[HSE06-D3(BJ)//r²SCAN+rVV10] bare CoO(100), reaction Co(hfac)* + Hhfac(g) → Co(hfac)2* + H* (on O) at a top Co atom (originally bonded to 5 O), 1.42 nm² cell (remark: not checked against measurements; crowded by its periodic images): energy of reaction for ligand uptake = -1.39 eV
[RPBE//r²SCAN+rVV10] rutile-structured SnO2(110) after surface fluorination to 9.3 F/nm², reaction Sn(CF3COO)3* + F* + CF3COOH(g) → Sn(CF3COO)4* + HF(g) at a top Sn atom (originally bonded to 5 O and 1 F), 1.29 nm² slab cell (remark: not checked against measurements; a state may be metastable; sensitive to the slab's thickness): energy of reaction for ligand uptake = 1.33 eV
[RPBE//r²SCAN+rVV10] (111) surface of SrF2, reaction Sr* + F* + HI(g) → SrI* + HF(g) at a top Sr atom (originally bonded to 7 F), 1.29 nm² slab cell (remark: not checked against measurements): energy of reaction for ligand uptake = 0.03 eV
[r²SCAN+rVV10] 5-fold site of α-AlF3(01-12), reaction Al* + F* + Hdmae(g) → Al(dmae)* + HF(g) (dmae = 2-dimethylaminoethoxide) at a top Al atom (originally bonded to 5 F), 1.92 nm² slab cell (remark: not checked against measurements): energy of reaction for ligand uptake = -0.99 eV
[rev-vdW-DF2//r²SCAN+rVV10] β-ZrF4(100) with one additional formula unit of ZrF4, reaction Zr(OCH3)3* + F* + CH3OH(g) → Zr(OCH3)4* + HF(g) at the added Zr atom (originally bonded to 6 F), 1.54 nm² slab cell (remark: not checked against measurements): energy of reaction for ligand uptake = 0.27 eV
[ωB97M-V//r²SCAN+rVV10] fluorinated (-111) surface of monoclinic ZrO2 with 18.0 F atoms per nm², reaction Zr(OCH3)2* + F* + Si(CH3)3(OCH3)(g) → Zr(OCH3)3* + SiF(CH3)3(g) at a top Zr atom (originally bonded to 6 F; already out on the surface, 6.4 Å from its lattice site), 1.33 nm² cell of a rebuilt version of the surface (remark: not checked against measurements; includes a rearrangement of the surface; the surface has many rebuilt forms, and lower ones may exist; the surface is metastable, as it has a lower form): energy of reaction for ligand uptake = -0.30 eV
[RPBE//r²SCAN+rVV10] (111) surface of BaF2, reaction BaCl* + F* + HCl(g) → BaCl2* + HF(g) at a top Ba atom (originally bonded to 7 F), 1.48 nm² slab cell (remark: not checked against measurements): energy of reaction for ligand uptake = -0.04 eV
[ωB97M-V//r²SCAN+rVV10] CuCl(110), reaction Cu(NH3)* + NH3(g) → Cu(NH3)2* at a top Cu atom (originally bonded to 3 Cl), 1.60 nm² cell (remark: not checked against measurements; a state is an ion pair, not a neutral adsorbed molecule; the whole slab distorted, so it may not be the real surface): energy of reaction for ligand uptake = -0.96 eV
[r²SCAN+rVV10] MgF2(110), reaction Mg* + en(g) → Mg(en)* (en = ethylenediamine) at a top Mg atom (originally bonded to 5 F), 1.58 nm² cell (remark: not checked against measurements): energy of reaction for ligand uptake = -2.66 eV
[HSE06-D3(BJ)//r²SCAN+rVV10] (0001) surface of LaF3, reaction La(NH2)2* + F* + NH3(g) → La(NH2)3* + HF(g) at a top La atom (originally bonded to 9 F), 1.33 nm² slab cell (remark: not checked against measurements; a state may be metastable): energy of reaction for ligand uptake = 1.70 eV
[ωB97M-V//r²SCAN+rVV10] β-Si3N4(0001) with 6.0 F and 6.0 NH per nm², reaction Si* + F* + NH3(g) → Si(NH2)* + HF(g) at a top Si atom (originally bonded to 3 N and 1 F), 1.50 nm² cell (remark: not checked against measurements): energy of reaction for ligand uptake = 0.87 eV
[HSE06-D3(BJ)//r²SCAN+rVV10] GaF3(01-12) at its fivefold site, reaction Ga(SCH3)2* + F* + CH3SH(g) → Ga(SCH3)3* + HF(g) at a top Ga atom (originally bonded to 5 F), 2.01 nm² cell (remark: not checked against measurements; a state may be metastable): energy of reaction for ligand uptake = 0.52 eV
[RPBE//r²SCAN+rVV10] chlorinated monoclinic HfO2(-111), with 9.2 Cl per nm², reaction Hf(CH3COO)* + Cl* + CH3COOH(g) → Hf(CH3COO)2* + HCl(g) at a top Hf atom (originally bonded to 4 O and 3 Cl), 1.31 nm² cell (remark: not checked against measurements; includes the strain of a crowded layer; may include a rearrangement of the surface): energy of reaction for ligand uptake = 0.42 eV
[rev-vdW-DF2//r²SCAN+rVV10] α-PdCl2(110), reaction Pd(OCH3)* + Cl* + CH3OH(g) → Pd(OCH3)2* + HCl(g) at a top Pd atom (originally bonded to 4 Cl), 1.55 nm² cell (remark: not checked against measurements): energy of reaction for ligand uptake = 0.70 eV
[rev-vdW-DF2//r²SCAN+rVV10] CoCl2(10-14) with one added CoCl2 unit, reaction Co* + NMe3(g) → Co(NMe3)* at the added Co atom (originally bonded to 4 Cl), 1.49 nm² cell (remark: not checked against measurements): energy of reaction for ligand uptake = -1.88 eV
[rev-vdW-DF2//r²SCAN+rVV10] (10-14) surface of MnCl2, reaction Mn* + CNCH3(g) → Mn(CNCH3)* at a top Mn atom (originally bonded to 5 Cl), 1.58 nm² slab cell (remark: not checked against measurements): energy of reaction for ligand uptake = -0.90 eV